Simulation summary

DFT (r2SCAN) run on SrTiSb2 (R-3m), (11-20) surface, 4.1 Å film finished: electron affinity = 3.40 eV
PET-OMat-S (machine-learned potential) run on Nb3AsP2(1 0 0) slab (Fdd2, orthorhombic), 4.8 Å film finished: surface energy = 1.77 J/m²
DFT-PBEsol run on NiRhVTa5 (Pmm2, orthorhombic) finished: volume = 15.8 Å³ per atom
rev-vdW-DF2 run on Sr4SeSI4 (C2/m, monoclinic) finished: bulk modulus = 19 GPa
vdW-DF3-opt2 run on ScNi2B2C (scandium nickel borocarbide) (I4/mmm, tetragonal), (1 0 0) face, 6.7 Å film (remark: doubtful: it includes the strain energy of another functional's geometry) finished: surface energy = 2.60 J/m²
HISS run on Ag5Al (Cmmm), neutral Ag vacancy (site 1 of 3), 36-atom cell (remark: doubtful) finished: density of states within about 0.4 eV of the Fermi level = 0.255 states/eV per atom
DFT (r2SCAN) run on wolframite-type magnesium molybdate (P2/c, monoclinic), scandium incorporated on the magnesium sublattice, 1 in 4 finished: substitution energy = -1.66 eV
SG4 run on GaIn5N4As2 (P1, triclinic), germanium incorporated on the arsenic sublattice (next to 1 Ga and 3 In), 1 in 4 (remark: doubtful: it includes the strain energy of another functional's geometry) finished: substitution energy = 0.71 eV